Computed values

Sr5Ge3 [I4/mcm], (112) face, outermost layer a half layer of Sr, subsurface Sr by r2SCAN → WF 2.14 eV
Sc2SbSe [Pmmn], (001) face, outermost layer Se, subsurface 2 Sc by r2SCAN → WF 3.65 eV
BaRh2Si9 [C2/c], (010) face, outermost layer a half layer of Si, subsurface Ba by r2SCAN → WF 4.61 eV
Sr2Pb2EuCu3O8 [P4/mmm], (100) face, outermost layer Sr2EuCuO4, subsurface Pb2Cu2O4 by r2SCAN → WF 3.43 eV
NbFe4Ru [F-43m], (100) face, outermost layer a half layer of Ru, subsurface 2 Fe by r2SCAN → WF 4.37 eV
ErNi4Au [F-43m], (110) face, outermost layer a half layer of Ni, subsurface ErNi2Au by r2SCAN → WF 3.88 eV
antiperovskite Sr3PbO [Pm-3m], (100) surface, ending in half a plane of Sr2O over SrPb by r2SCAN+rVV10 → WF 1.98 eV
Cu2ZnSnTe3Se [Cm], (110) face, outermost layer a half layer of Te, subsurface Cu by r2SCAN+rVV10 → WF 5.17 eV
La2RhN3 [Immm], (001) face, outermost layer a half layer of RhN, subsurface La by r2SCAN → WF 4.45 eV
Ti8S3 [C2/m], (001) surface, ending in S (out of Ti2S) over Ti by r2SCAN → WF 4.01 eV
NbPS [Immm], (001) face, outermost layer S, subsurface Nb by r2SCAN → WF 6.09 eV
PdAl2 [Fm-3m], (110) face, outermost layer PdAl2, subsurface PdAl2 by r2SCAN → WF 4.56 eV